Q: What does r²SCAN give for the (10-13) twin boundary in WC-type TaN?
A: The distance from the centre of the largest interstitial void to the nearest atomic nucleus is 2.03 Å.

Q: What does r²SCAN give for the Σ3 (111)[1-10] symmetric tilt grain boundary in CsCl-type RhAl?
A: The distance from the centre of the largest interstitial void to the nearest atomic nucleus is 2.08 Å.